First-principles data

formula	symmetry	case	method	remark	result
Hf3Zr4TiN8	P3m1	C_N center (site 2 of 8), with 4.17% carbon	r2SCAN+SOC	-	density of states within about 0.4 eV of the Fermi energy 0.262 states/eV per atom
SrMoNiP2	I-4m2	neutral Ni interstitial, 25-atom cell	HSEsol	-	density of states within about 0.4 eV of the Fermi energy 0.361 states/eV per atom
Ba3Nb4O12	Im-3m	neutral Va_Ba center, 38-atom supercell	r²SCAN	doubtful: the k-mesh, or the interpolation on it, may be too coarse	density of states within about 0.4 eV of the Fermi energy 0.156 states/eV per atom
δ-Al3Ni2	P-3m1	-	HSE12	-	computed E_gap 0.00 eV
SrNiGe3(1 0 0) slab	I4mm	thickness t = 4.3 Å	GGA-PBEsol	-	surface formation energy 0.93 J/m^2
ScMoO2(11-20) slab	R-3m	thickness t = 4.5 Å	HSE	doubtful: it includes the strain energy of another functional's geometry	surface formation energy 0.69 J/m^2
HfZrAsP	P-6m2	neutral Hf vacancy, 32-atom cell, from the pure elements	GGA-PBEsol	-	E_f 3.72 eV
Na4CdAs2	R-3m	neutral Va_Na center (10-fold site), 28-atom supercell	r²SCAN	doubtful	net spin magnetic moment per cell 0.234 μB; maximum site-projected spin moment 0.022 μB